Q: What does phonons alone in PBEsol, at 300 K give for hexagonal TaBeB (space group P6_3/mmc, #194)?
A: The electronic mean free path ℓ at T = 300 K is 40.4 nm.

Task: estimate the r2SCAN meta-GGA result for orthorhombic TaNb8O (space group Immm, #71).
Answer: calculated E_gap 0.00 eV